We ran DFT-r2SCAN on Ir in Au and found that its concentration coefficient of the stacking fault energy (SFE) is 6.148 mJ/m² per at.%, its SF energy of the undoped metal is 32.428 mJ/m² and its volume increase per atom of solute in solid solution is -3.824 Å3.
When tetragonal MoSi₂(110) covered by cubic LaZn(111) is calculated with r2SCAN+rVV10, the work of separation per unit area is 2.65 J m-2, the shortest interfacial contact distance is 2.45 angstrom and the contact potential difference is -0.87 eV.
When fcc Pt(111) covered by tetragonal Zr₃GeO₈(101) is calculated with r2SCAN+rVV10 (remark: an idealized interface; this method failed its lab check), the clamped-ion inverse interface capacitance is 1.0 m²/F and the ΔEOT (frozen ions) is 0.3 angstrom.
We ran r2SCAN with HSE06 band edges on the Lu–InAlAs₂(110) interface (remark: this method failed a lab check: a barrier's change between two contacts on one III–V crystal; this method failed a lab check: a barrier's change between two nitrides or other such compounds on Si or Ge) and found that its ΦBn is 0.29 eV and its ΦBp is 1.07 eV.